Computed values

MgSn4S3Se2 (Cm) by PBE0@PBE → calculated direct band gap 1.312 eV
Cs3CuO (P63/mmc), +1% strain along [1-100], no Poisson relaxation by PBEsol → nearest-neighbor distance averaged over all atoms 2.991 Å, minimum first-shell coordination distance d_min of Cu 3.893 Å, first-shell Cu bond distance (max.) 4.231 Å